TiWCo₃Al₃ [#115], Hf_{W} defect, sublattice concentration 1/4
functional: PBEsol+DMFT
largest lasting moment of a d shell in the paramagnet: 0.479 μB
largest instantaneous moment of a d shell: 1.663 μB

(100)-oriented TmFe₂Si₂ surface [#139], 3.9 Å slab
functional: PBEsol+DMFT
largest lasting moment of a d shell in the paramagnet: 1.137 μB
largest instantaneous moment of a d shell: 2.004 μB
mass enhancement of the quasiparticles: 2.603